DFT results

r2SCAN with HSE06 band edges + a hydrogenic model with r2SCAN's band mass predicts that Be_In in ordered In0.25Al0.75As (P-43m) (an ordered alloy, in the growth that favours it most, with chemical potentials relative to the elements of -0.1 eV for Be and -0.47 eV for In) (remark: not checked against measurements) has a formation energy E_f of the defect with charge 0 for a Fermi level at the top of the valence band of 0.93 eV. r2SCAN+rVV10 with HSE06 band edges gives C_Al in ordered AlSb0.75As0.25 (P-43m) (an ordered alloy, in the growth that favours it most, with chemical potentials relative to the elements of 0 eV for C and -0.48 eV for Al) (remark: not checked against measurements) a formation energy E_f of the defect with charge +1 for a Fermi level at the top of the valence band of 3.66 eV, a formation energy E_f of the defect with charge 0 for a Fermi level at the top of the valence band of 4.42 eV, a formation energy E_f of the defect with charge -1 for a Fermi level at the top of the valence band of 5.51 eV and a formation energy for E_F in the middle of the band gap of 4.38 eV.